First-principles data

monoclinic Rb₂MgHg₂Se₄ [C2/m] was studied in r2SCAN+rVV10, where its E_f equals -0.92 eV/atom.
ZrAsSe [Immm] was studied in r²SCAN, where its absorptive part of the interband relative permittivity at 0.5 eV equals 30, its absorptive part of the interband relative permittivity at 0.75 eV equals 14, its absorptive part of the interband relative permittivity at 1 eV equals 9.7, its absorptive part of the interband relative permittivity at 1.25 eV equals 9.6, its absorptive part of the interband relative permittivity at 1.5 eV equals 13 and its absorptive part of the interband relative permittivity at 2 eV equals 14.
tetragonal MgHgTe₂ [I-42d] was studied in r2SCAN+rVV10, where its Pugh's ratio B/G equals 3.12, its longitudinal acoustic velocity equals 3.14 km s⁻¹, its transverse wave speed cT equals 1.49 km s⁻¹, its Debye velocity equals 1.68 km s⁻¹, its Debye temp. equals 154 K and its minimum lattice thermal conductivity κ_min equals 0.32 W/(m K).
monoclinic Ba₃Ce₂NpN₆ [C2/m] was studied in r²SCAN, where its magnitude of the Ce spin magnetic moment with spin-orbit coupling equals 0.40 μ_B, its magnitude of the Np spin magnetic moment with spin-orbit coupling equals 1.11 μ_B and its net spin magnetisation including spin-orbit coupling equals 2.25 μB per formula unit.
Within r2SCAN+rVV10, monoclinic Na₃BiNp₂Se₆ [C2/m] is found to have a volume per atom of 26.6 Å³ per atom.
monoclinic KTlW₂O₈ [C2/c] was studied in r²SCAN, where its avg. Bader vol. (K) equals 18.5 Å^3, its avg. Bader vol. (Tl) equals 15.1 Å^3, its avg. Bader vol. (W) equals 9.1 Å^3 and its avg. Bader vol. (O) equals 13.4 Å^3.
Within r²SCAN, tetragonal ScRh₄Zn₈ [I4/mmm] is found to have a number of 3d electrons per scandium atom in filled states of 1.9, a Sc 3d-band center vs. EF (occupied states) of -2.20 eV, a number of 4d electrons per rhodium atom in filled states of 8.8, a Rh 4d-band center vs. EF (occupied states) of -2.51 eV, a number of 3d electrons per zinc atom in filled states of 10 and a Zn 3d-band center vs. EF (occupied states) of -7.38 eV.
Within r²SCAN, pyrochlore Ho₂Sn₂O₇ is found to have a number of 2p electrons per oxygen atom in filled states of 5.0 and an O 2p-band center vs. VBM (occupied states) of -2.13 eV.
Within r2SCAN+rVV10, monoclinic K₃CeBi₂Te₆ [C2/m] is found to have an energy above the convex hull of 6 meV atom⁻¹, a cohesive energy Ec of 3.31 eV/atom, a theoretical density of 5.41 g/cm³ and an E_form (SOC) of -0.989 eV/atom.
Within r2SCAN+U+rVV10, monoclinic YFeF₆ [C2/m] is found to have an avg. Bader charge (Y) of 2.44 e, an avg. Bader charge (Fe) of 2.16 e and an avg. Bader charge (F) of -0.77 e.
monoclinic Fe₂GeP [P2₁/c] was studied in r²SCAN, where its E_f equals -0.17 eV/atom.
Within r2SCAN+rVV10 shifted to the HSE06 gap, tetragonal CsNaCdS₂ [I-4m2] is found to have a RI at 589 nm (polarization ⊥ c) of 2.21 and a refractive index for 589 nm light polarised parallel to the c-axis of 2.17.
monoclinic Ca₂ScHfP₄ [P2/m] was studied in r²SCAN, where its volume per atom equals 21.2 Å³ per atom.
tetragonal Ti₂Pt₂InSb [I-42d] was studied in r²SCAN, where its calculated Eg^dir (with SOC) equals 0.82 eV.
Within r²SCAN, cubic ZrMoZn₄ [F-43m] is found to have an E_f of -0.23 eV/atom.
Within r2SCAN+U, Ca2NiCoSi4O12 [C2] is found to have an avg. Bader vol. (Ca) of 11.6 Å^3, an avg. Bader vol. (Ni) of 8.7 Å^3, an avg. Bader vol. (Co) of 8.9 Å^3, an avg. Bader vol. (Si) of 2.8 Å^3 and an avg. Bader vol. (O) of 14.0 Å^3.
Within r2SCAN+rVV10, monoclinic K₃NdBi₂Se₆ [C2/m] is found to have an energy separation ΔE to the next valence band of 0.12 eV.
Within r²SCAN, the 121Sb Mössbauer spectrum of Sr2Pd6GeSb [C2/m] is found to have an isomeric shift of Sb referred to InSb of 2.23 mm/s, a nuclear quadrupole coupling constant of antimony of -4.26 mm/s, an EFG Vzz (Sb) of 9.72 ×10²¹ V/m² and an electric field gradient asymmetry η at the antimony nucleus of 0.25.
orthorhombic Ca₂AgAu [Amm2] was studied in r²SCAN, where its bare plasma frequency ωpl equals 4.74 eV, its root-mean-square Fermi velocity equals 5.81 ×10⁵ m/s, its ρ0λ product equals 14.5 ×10⁻¹⁶ Ω m², its min. plasma freq. equals 4.05 eV, its largest intraband plasma frequency equals 5.60 eV and its ρλ along the most favorable axis equals 11.1 ×10⁻¹⁶ Ω m².
triclinic RhRuTe₆ [P-1] was studied in r2SCAN+rVV10, where its EFG Vzz (Rh) equals 1.21 ×10²¹ V/m², its electric field gradient asymmetry η at the rhodium nucleus equals 0.99, its EFG Vzz (Ru) equals -2.48 ×10²¹ V/m², its electric field gradient asymmetry η at the ruthenium nucleus equals 0.72, its abs(CQ) for Ru equals 27.6 MHz and its highest NQR transition frequency for Ru equals 7.64 MHz.
rhombohedral Ag₂PbHgCl₆ [R3] was studied in r2SCAN+rVV10, where its number of 4d electrons per silver atom in filled states equals 9.9, its Ag 4d-band center vs. VBM (occupied states) equals -1.88 eV, its number of 6s electrons per lead atom in filled states equals 2.0, its Pb 6s-band center vs. VBM (occupied states) equals -6.78 eV, its number of 6p electrons per lead atom in filled states equals 1.2 and its number of 5d electrons per mercury atom in filled states equals 10.
h-Fe₃O₄ [Cmcm] was studied in r2SCAN+U, where its hole effective mass along [010] equals 5.9 m_e, its hole effective mass along [100] equals 8.5 m_e and its hole effective mass along the c axis equals 26 m_e.
tetragonal La₂Ni₃PtAs₄ [P-4m2] was studied in r²SCAN, where its ε1 at 633 nm equals 2.1 and its imaginary part of the dielectric function at 633 nm equals 15.
rhombohedral Sc₂SbP [R-3m] was studied in r²SCAN, where its EFG Vzz (Sc) equals -0.01 ×10²¹ V/m², its EFG Vzz (Sb) equals -4.14 ×10²¹ V/m², its electric field gradient asymmetry η at the antimony nucleus equals 0.00, its abs(CQ) for Sb equals 54.3 MHz, its highest NQR transition frequency for Sb equals 16.3 MHz and its EFG Vzz (P) equals -0.37 ×10²¹ V/m².
Within r²SCAN, tetragonal Y₅RuAu₄ [P4/mmm] (remark: metallic, and in good metals electrons carry most of the heat) is found to have a Pugh's ratio B/G of 2.74, a longitudinal acoustic velocity of 3.85 km s⁻¹, a transverse wave speed cT of 1.91 km s⁻¹, a Debye velocity of 2.14 km s⁻¹, a Debye temp. of 227 K and a minimum lattice thermal conductivity κ_min of 0.54 W/(m K).
Within r2SCAN+rVV10, monoclinic K₂LaSmS₄ [P2/m] is found to have a volume per atom of 27.6 Å³ per atom.
Within r2SCAN+U, rhombohedral FeGa(BO₃)₂ [R-3] is found to have a maximum sphere-projected spin moment of 4.09 μ_B.
Within r2SCAN+U, monoclinic NiSn₃(PO₄)₄ [Pm] is found to have an EFG Vzz (Ni) of -6.86 ×10²¹ V/m², an electric field gradient asymmetry η at the nickel nucleus of 0.00, an abs(CQ) for Ni of 26.9 MHz and a highest NQR transition frequency for Ni of 13.4 MHz.
Within r2SCAN shifted to the HSE06 gap, orthorhombic EuCuScSe₂S [Cmcm] is found to have a calculated E_onset − Eg of 0.18 eV, a lowest photon energy with direct absorption coefficient α_dir ≥ 10 μm⁻¹ of 1.44 eV, a direct absorption coefficient at 589 nm of 10 per μm and a maximum theoretical PV efficiency for a 0.5-micrometer-thick absorber (direct absorption only) of 27.6 %.
Within r²SCAN, orthorhombic MnCu₆Au₅ [Immm] is found to have an E_f of -0.08 eV/atom.
tetragonal Bi₃O₂Se₃ [I4/mmm] was studied in GW (G0W0 from r2SCAN), where its calculated energy band gap equals 1.03 eV.
orthorhombic BaZnS₂ [Pnma] was studied in r2SCAN+rVV10, where its avg. Bader charge (Ba) equals 1.48 e, its avg. Bader charge (Zn) equals 0.92 e and its avg. Bader charge (S) equals -1.20 e.